Simulation summary

When a neutral H interstitial in RbK3Cu2As2 (space group Pm) (32-atom cell, from the pure elements) is calculated with vdW-DF3-opt1, the energy of formation is 0.54 eV.